Within DFT-r2SCAN, an In atom (bonded to 6 O; 3.66 Å from the defect) at an O vacancy holding one H (charge +1; as H on metal; the missing O was bonded to 1 In, 1 Ga and 1 Zn; nearest metals Ga at 1.7 Å, In at 2.0 Å, Zn at 3.2 Å, Ga at 3.2 Å and In at 3.7 Å) in amorphous InGaZnO_x (In/Ga/Zn molar ratio 3/2/1) (remark: not checked against measurements; a learned potential made the glass; includes a lasting rearrangement of the glass; without the cell's charged background, about 0.2 eV higher per unit of positive charge; with the core hole its sign may differ) is found to have an initial-state In 1s binding-energy shift (relative to its element's mean in the defect-free film) of 0.01 eV and an initial-state In 1s binding-energy shift (relative to the same atom without the defect) of 0.18 eV.
Within DFT-r2SCAN, an In atom (bonded to 5 O; 2.74 Å from the defect) at interstitial H (charge +1; as a hydroxyl; nearest metals In at 2.6 Å, Zn at 2.6 Å, In at 2.7 Å, In at 2.7 Å and In at 3.0 Å) in amorphous In-Zn oxide (In:Zn = 2:1) (remark: not checked against measurements; a learned potential made the glass; includes a lasting rearrangement of the glass; without the cell's charged background, about 0.2 eV higher per unit of positive charge; with the core hole its sign may differ) is found to have an initial-state In 1s binding-energy shift (relative to its element's mean in the defect-free film) of 0.46 eV and an initial-state In 1s binding-energy shift (relative to the same atom without the defect) of 0.08 eV.